Calculated properties

## Cd2Pd2Ca (I4/mmm)
r²SCAN results
formation energy from the elements: -0.48 eV/atom

## Sc2AlO6B (C2/m)
r²SCAN results
magnetic moment per atom: 0.00 μ_B/atom